Calculations on missing O atom near the interface of an Al$_2$O$_3$ film on Al$_{0.25}$Ga$_{0.75}$N(0001) (4.8 Å into amorphous Al$_2$O$_3$ from interface 1 (Ga face, (0001), of Al$_{0.25}$Ga$_{0.75}$N), site bonded to 3 Al) with HISS (remark: one site in one model; a nearby site is lower; a lower state of another sort isn't counted; not converged with the cell's size; a lower structure may be missing; the same calculation in HSE06 missed its lab check) yield a transition level above valence band of Al0.25Ga0.75N (+2/+1) of 2.93 eV.